Formula	Case	Functional	Remark	Isotropic ¹³C hyperfine coupling a [MHz]	Axial ¹³C hyperfine coupling b (A∥ = a + 2b) [MHz]	Net spin on the atom (in its Voronoi cell) [electrons]	Net s spin on the atom (in its PAW sphere) [electrons]	Net p spin on the atom (in its PAW sphere) [electrons]
4H-silicon carbide	(Fᵢ–Fᵢ) defect complex, 4H polytype, charge -1, spin 1/2, about Cs symmetry, nucleus: C with 4 Si at 1.85 to 1.89 Å, 2.65 Å from the atom with the most spin, mean of 2 alike	HSE06	this charge is never the stable one	27.7	3.63	0.036	0.004	0.017